Computed values

## rhombohedral YAlO3 (space group R-3c), (11-20) facet, 7.9 Å thick layer
DFT (LDA) results
remark: doubtful: it includes the strain energy of another functional's geometry
surface formation energy: 1.8 J/m^2

## tetragonal YSc2InN4 (space group I4/mmm), (100) facet, 4.6 Å thick layer
DFT-r2SCAN results
surface formation energy: 1.0 J/m^2

## β-SbO2, (001) facet, 6.5 Å thick layer
DFT-PBEsol results
remark: doubtful: the cells may differ in a second way, such as a distortion that only some of them made, so their differences needn't come from the stated change
surface formation energy: 1.5 J/m^2

## orthorhombic ZrSnSe4 (space group Imma), (110) facet, 10.9 Å thick layer
RPBE results
remark: doubtful: it includes the strain energy of another functional's geometry
surface formation energy: 0.2 J/m^2

## chalcopyrite ZnGeP2 (space group I-42d), (110) surface, 9.7 Å film
DFT-PBE results
surface formation energy: 0.7 J/m^2

## monoclinic ScCu2AlO4 (space group C2/m), (010) facet, 6.1 Å thick layer
DFT-PBEsol results
surface formation energy: 1.0 J/m^2

## monoclinic Ge2SiN4 (space group P2_1/m), (010) facet, 6.1 Å thick layer
DFT-PBE results
surface formation energy: 2.1 J/m^2

## L10 FePd, (110) facet, 3.8 Å thick layer
DFT-PBE results
surface formation energy: 1.7 J/m^2